Simulation summary

PBEsol, with HSE06's band energies run on AlGaTeSe in P6_3mc, carriers: holes finished: hole mobility from full matrix elements, along the best axis = 140 cm²/(V s), hole mobility in the basal plane = 140 cm²/(V s), hole mobility along c, where the crystal is tetragonal, trigonal or hexagonal = 43 cm²/(V s), weighted hole mobility, the mobility times the density-of-states mass to the power 3/2 = 130 cm²/(V s), momentum relaxation time of holes = 25 fs, size of the Seebeck coefficient with 10¹⁸ holes per cm³, by that model = 450 μV/K
PBEsol, with HSE06's band energies run on half-Heusler NiScSb, carriers: holes finished: hole mobility from full matrix elements, along the best axis = 570 cm²/(V s), weighted hole mobility, the mobility times the density-of-states mass to the power 3/2 = 300 cm²/(V s), momentum relaxation time of holes = 130 fs, size of the Seebeck coefficient with 10¹⁸ holes per cm³, by that model = 410 μV/K, acoustic phonons' share of the holes' resistance, to the nearest 5% = 15 %, holes' density-of-states mass on HSE06's bands = 0.66 mₑ
PBEsol, with HSE06's band energies run on chalcopyrite BeCN2 in I-42d, carriers: holes finished: hole mobility from full matrix elements, along the best axis = 1000 cm²/(V s), hole mobility in the basal plane, where the crystal is tetragonal, trigonal or hexagonal = 960 cm²/(V s), hole mobility along c, where the crystal is tetragonal, trigonal or hexagonal = 1000 cm²/(V s), weighted hole mobility, the mobility times the density-of-states mass to the power 3/2 = 490 cm²/(V s), momentum relaxation time of holes = 380 fs, size of the Seebeck coefficient with 10¹⁸ holes per cm³, by that model = 400 μV/K